Calculated properties

Formula, Symmetry, Functional, Result
Fe3GeTe2, No. 194, r2SCAN+rVV10, out-of-plane distance between a layer's outermost nuclei 5.22 Å; single-layer strain on separation from the parent crystal 0.0 %; bulk layer spacing d 8.28 Å; shortest interatomic distance between layers 3.85 Å
C4H10CuIN2, C2/m, r2SCAN+rVV10, out-of-plane distance between a layer's outermost nuclei 4.53 Å; bulk layer spacing d 4.80 Å; shortest interatomic distance between layers 2.24 Å
SiAs, No. 36, r2SCAN+rVV10, out-of-plane distance between a layer's outermost nuclei 4.80 Å; bulk layer spacing d 7.10 Å; shortest interatomic distance between layers 3.79 Å